Simulation summary

With r²SCAN+rVV10, we obtain for In$_{7}$VAs$_{8}$S$_{32}$ (space group I$\bar{4}$, no. 82) a modulus of elasticity in shear of 12 GPa and a Young's modulus E of 30 GPa.
With HSE06+D3, we obtain for CsLaZnTe$_{3}$ (space group Cmcm, no. 63) a formation energy from the elements of -1.31 eV/atom.
Calculations on Ba$_{2}$Cu$_{2}$S$_{3}$ (space group C2/m, no. 12) with hybrid DFT (HSE06) yield a formation energy from the elements of -1.43 eV/atom.
With HSE06+D3, we obtain for Sn$_{5}$S$_{6}$ (space group C2/m, no. 12) a ρ of 5.08 g cm⁻³ and a formation energy ΔE$_{cp}$ relative to the most competing phases of 117 meV atom⁻¹.
With DFT (r2SCAN), we obtain for Sr$_{4}$AlSn$_{5}$O$_{16}$ (space group Cm, no. 8) a modulus of elasticity in shear of 34 GPa and a Young's modulus E of 91 GPa.
With DFT (r2SCAN), we obtain for a (101) slab of Ho$_{6}$Ni$_{2}$Ga (space group Immm, no. 71) (without spin polarization) a γ$_{surf}$ of 1.19 J/m^2.
Calculations on Ni16Sn15PO48 (space group R3) with r²SCAN+U yield a V/N of 11.1 Å^3/atom.
With DFT (r2SCAN), we obtain for RuIr (space group P-6m2) a bulk modulus K of 361 GPa.